DFT results

When Zr₂Rh (space group I4/mmm) is calculated with SOGGA (remark: doubtful: it includes the strain energy of another functional's geometry), the energy of formation is -0.54 eV/atom.